Computed values

N12 gives PtAg3 in C2/m an atomic volume of 16.4 Å³ per atom.
PBEsol predicts that palladium silicide in R-3m has a B_0 of 178 GPa.
LDA predicts that Y2H2O2SeS in Pm has a calculated band gap E_g of 2.44 eV.
r2SCAN predicts that CaB2SiS6 in P1 has an atomic volume of 18.3 Å³ per atom.
HSE06 gives BeAg2I3Br in Cm a calculated direct gap E_g,dir of 3.647 eV.
r2SCAN+D3(BJ) predicts that CsNaOsO4 in I-4 has a lowest optical-branch frequency at the BZ center (negative for an imaginary mode) of 73.62 1/cm, a mean electronic dielectric constant ε_∞ of 2.487 and a static refractive index n(0) averaged over directions of 1.577.
rVV10 predicts that AsSBr in P-1 (at 6 GPa) has a lowest optical-branch frequency at the BZ center (negative for an imaginary mode) of 68.47 1/cm.
PBEsol+D3 predicts that chalcopyrite copper aluminum ditelluride has a calculated direct gap E_g,dir of 1.413 eV. In experiments on CuAlTe2 (I-42d), the band gap is 2.06 eV.